Formula	System	Method	Remark	Result
gas-phase reaction CH2CCHNH2 → CHCCHNH2 + H	-	r2SCAN+rVV10//PBE0-D3(BJ)	not checked against measurements	enthalpy of reaction at 298 K 341.5 kJ mol⁻¹
hydroxylated α-Al<sub>2</sub>O<sub>3</sub>(0001) (15.3 bridging OH/nm²)	surface O atom (bonded to 2 Al, and to Zr of the adsorbate; accepting an H bond from O; level with the adsorbate-free surface's top heavy atom) beside the adsorbed product of the step O-H* + Zr(NEtMe)4 → O-Zr(NEtMe)3* + HNEtMe, adsorbate coverage of 0.73 per nm²	r2SCAN ΔSCF on r2SCAN+rVV10 geometries	its lab check passed, but had no case like this; the product may have lower forms	binding energy E<sub>b</sub> of the oxygen 1s level with respect to the vacuum level of the surface without adsorbates (calibrated to one measured line) 533.33 eV; XPS chemical shift of O 1s from the substrate component -0.91 eV; O 1s core-level shift excluding final-state screening, relative to the same line of the substrate -0.68 eV; O 1s core-level shift from the substrate line (final-state part only) -0.23 eV